Compound  Space group  System  Theory  Theoretical E_g^dir [eV]
ordered BaZr0.5Ti0.5N2  I-4, No. 82  using the Ba2HfZrN4 cell parameters  LDA  2.048